According to DFT-PBEsol, the (111) surface plane of Co₃Fe (space group Pm3̄m) (6.0 Å film) has an E_surf of 2.5 J m-2.